Simulation summary

When (NH4)4(HTeOF3)(HTeSO5F3)(SO4) in P1 is calculated with r2SCAN+rVV10, the electron density-of-states effective mass is 6.7 mₑ, the conduction band effective density of states N_c at 300 K is 4.3e+20 cm^-3, the gap to the next-higher conduction band is 0.48 eV, the valence-band hole effective mass is 30 mₑ, the valence band DOS mass is 16 mₑ and the valence band effective density of states N_v at 300 K is 1.6e+21 cm^-3. We ran DFT (r2SCAN) on Hg2SnF8 in C2/m and found that its electron density-of-states effective mass is 0.43 mₑ, its conduction band effective density of states N_c at 300 K is 7e+18 cm^-3, its gap to the next-higher conduction band is 2.93 eV, its valence-band hole effective mass is 3.2 mₑ, its valence band DOS mass is 17 mₑ and its valence band effective density of states N_v at 300 K is 1.8e+21 cm^-3. When K₂P₂Pd in Cmcm, no. 63 is calculated with r2SCAN+rVV10, the electron density-of-states effective mass is 5.0 mₑ, the conduction band effective density of states N_c at 300 K is 2.8e+20 cm^-3, the gap to the next-higher conduction band is 0.00 eV, the valence-band hole effective mass is 0.75 mₑ, the valence band DOS mass is 4.7 mₑ and the valence band effective density of states N_v at 300 K is 2.6e+20 cm^-3. When Ba3Mn2V4O14F2 in C2/m is calculated with r2SCAN+U, the electron density-of-states effective mass is 7.0 mₑ, the conduction band effective density of states N_c at 300 K is 4.7e+20 cm^-3, the energy distance to the next-lowest conduction band with the same spin orientation is 0.00 eV, the valence band DOS mass is 19 mₑ, the valence band effective density of states N_v at 300 K is 2.1e+21 cm^-3 and the E(VB) − E(VB−1) in the spin channel of the valence-band maximum is 0.00 eV.